Computed values

Task: estimate the HSE06 on r2SCAN geometries result for GaP (F-43m) with C on 6.25% of the Ga sites (1.5×10²¹ cm⁻³) (periodic array of neutral dopants, at the undoped r2SCAN lattice, no spin-orbit coupling) (remark: not checked against measurements).
Answer: calculated average energy above E_v of the dopant-induced gap band in the majority-spin channel 1.74 eV, calculated energy of the in-gap impurity band bottom in the majority-spin channel with respect to the valence band edge 1.15 eV, calculated energy from the top of the valence band to the top of the majority-spin impurity band within the bandgap 1.87 eV, occupied fraction of the impurity-derived majority-spin gap states 75 %, projection of the spin-up (majority) in-gap impurity band onto the C atom 19 % and percentage of the dopant-induced majority-spin band in the gap residing on the atoms next to carbon 34 %

Q: What does r2SCAN on r2SCAN+rVV10 geometries give for MoS2 (2H polytype, P63/mmc) containing 3.7×10²⁰ I atoms per cm³ on 1% of its S lattice sites (bulk layered host at its undoped r2SCAN+rVV10 lattice constants, regularly spaced neutral dopants, without spin-orbit effects) (remark: not checked against measurements; its carriers are neither clearly free nor bound)?
A: The calculated average energy above E_v of the dopant-induced gap band in the majority-spin channel is 0.94 eV, the calculated energy of the in-gap impurity band bottom in the majority-spin channel with respect to the valence band edge is 0.87 eV, the calculated energy from the top of the valence band to the top of the majority-spin impurity band within the bandgap is 1.00 eV, the occupied fraction of the impurity-derived majority-spin gap states is 47 %, the projection of the spin-up (majority) in-gap impurity band onto the I atom is 9 % and the percentage of the dopant-induced majority-spin band in the gap residing on the atoms next to iodine is 49 %.

Task: estimate the HSE06 on r2SCAN geometries result for Zn2SnO4 (P4122) with 12.5% of the Zn sites occupied by Ce (3.1×10²¹ cm⁻³) (dopants: neutral and periodic, site neighbors: 4 O, lattice: undoped r2SCAN, SOC: off) (remark: not checked against measurements).
Answer: calculated average energy above E_v of the dopant-induced gap band in the majority-spin channel 2.59 eV, calculated energy of the in-gap impurity band bottom in the majority-spin channel with respect to the valence band edge 2.58 eV, calculated energy from the top of the valence band to the top of the majority-spin impurity band within the bandgap 2.60 eV, occupied fraction of the impurity-derived majority-spin gap states 100 %, projection of the spin-up (majority) in-gap impurity band onto the Ce atom 99 % and percentage of the dopant-induced majority-spin band in the gap residing on the atoms next to cerium 1 %

Task: estimate the DFT (r2SCAN) result for InGaZnO4 (R3m) with Pb on 11.1% of the Ga sites (1.4×10²¹ cm⁻³) (crystal with Ga and Zn in separate layers, periodic array of neutral dopants, at the undoped r2SCAN lattice, no spin-orbit coupling) (remark: not checked against measurements; its carriers are neither clearly free nor bound).
Answer: calculated average energy above E_v of the dopant-induced gap band in the majority-spin channel 1.43 eV, calculated energy of the in-gap impurity band bottom in the majority-spin channel with respect to the valence band edge 0.92 eV, calculated energy from the top of the valence band to the top of the majority-spin impurity band within the bandgap 1.54 eV, occupied fraction of the impurity-derived majority-spin gap states 96 %, projection of the spin-up (majority) in-gap impurity band onto the Pb atom 32 % and percentage of the dopant-induced majority-spin band in the gap residing on the atoms next to lead 46 %

Task: estimate the HSE06 on r2SCAN geometries result for MgZnO2 (Pmc21) with 12.5% of the Mg sites occupied by Ce (2.6×10²¹ cm⁻³) (ordered alloy supercell, periodic charge-neutral doping, pristine r2SCAN lattice constants, SOC not included) (remark: not checked against measurements).
Answer: calculated average energy above E_v of the dopant-induced gap band in the majority-spin channel 2.63 eV, calculated energy of the in-gap impurity band bottom in the majority-spin channel with respect to the valence band edge 2.63 eV, calculated energy from the top of the valence band to the top of the majority-spin impurity band within the bandgap 2.64 eV, occupied fraction of the impurity-derived majority-spin gap states 100 %, projection of the spin-up (majority) in-gap impurity band onto the Ce atom 99 % and percentage of the dopant-induced majority-spin band in the gap residing on the atoms next to cerium 1 %

Task: estimate the DFT (r2SCAN) result for carbon-doped c-BN (F-43m) (C on 1.56% of B sites, 1.3×10²¹ C atoms per cm³) (neutral dopant in a 3m configuration, repeated periodically, cell clamped at the dopant-free r2SCAN lattice, SO coupling ignored) (remark: not checked against measurements).
Answer: calculated average energy above E_v of the dopant-induced gap band in the majority-spin channel 3.38 eV, calculated energy of the in-gap impurity band bottom in the majority-spin channel with respect to the valence band edge 3.18 eV, calculated energy from the top of the valence band to the top of the majority-spin impurity band within the bandgap 3.46 eV, occupied fraction of the impurity-derived majority-spin gap states 100 %, projection of the spin-up (majority) in-gap impurity band onto the C atom 45 % and percentage of the dopant-induced majority-spin band in the gap residing on the atoms next to carbon 33 %

Task: estimate the LAK on r2SCAN geometries result for Zn2SnO4 (P4122) doped with Mo on 3.12% of the Zn sites (7.7×10²⁰ cm⁻³) (dopants: neutral and periodic, site neighbors: 6 O, lattice: undoped r2SCAN, SOC: off) (remark: not checked against measurements).
Answer: calculated average energy above E_v of the dopant-induced gap band in the majority-spin channel 1.61 eV, calculated energy of the in-gap impurity band bottom in the majority-spin channel with respect to the valence band edge 1.43 eV, calculated energy from the top of the valence band to the top of the majority-spin impurity band within the bandgap 1.75 eV, occupied fraction of the impurity-derived majority-spin gap states 100 %, projection of the spin-up (majority) in-gap impurity band onto the Mo atom 78 % and percentage of the dopant-induced majority-spin band in the gap residing on the atoms next to molybdenum 13 %

Q: What does LAK on r2SCAN+rVV10 geometries give for 2H-WS2 (P63/mmc) with Cl on 1% of the S sites (3.7×10²⁰ cm⁻³) (bulk layered crystal, periodic array of neutral dopants, at the undoped r2SCAN+rVV10 lattice, site symmetry m, no spin-orbit coupling) (remark: not checked against measurements; another form is close in energy, and other methods may prefer it)?
A: The calculated average energy above E_v of the dopant-induced gap band in the majority-spin channel is 0.62 eV, the calculated energy of the in-gap impurity band bottom in the majority-spin channel with respect to the valence band edge is 0.59 eV, the calculated energy from the top of the valence band to the top of the majority-spin impurity band within the bandgap is 0.64 eV, the occupied fraction of the impurity-derived majority-spin gap states is 100 %, the projection of the spin-up (majority) in-gap impurity band onto the Cl atom is 11 % and the percentage of the dopant-induced majority-spin band in the gap residing on the atoms next to chlorine is 60 %.

Task: estimate the DFT (r2SCAN) result for AlAs (F-43m) at 6.25% C occupancy of the Al site (1.4×10²¹ C atoms per cm³) (periodic charge-neutral doping, pristine r2SCAN lattice constants, SOC not included) (remark: not checked against measurements).
Answer: calculated average energy above E_v of the dopant-induced gap band in the majority-spin channel 1.18 eV, calculated energy of the in-gap impurity band bottom in the majority-spin channel with respect to the valence band edge 0.85 eV, calculated energy from the top of the valence band to the top of the majority-spin impurity band within the bandgap 1.30 eV, occupied fraction of the impurity-derived majority-spin gap states 85 %, projection of the spin-up (majority) in-gap impurity band onto the C atom 23 % and percentage of the dopant-induced majority-spin band in the gap residing on the atoms next to carbon 42 %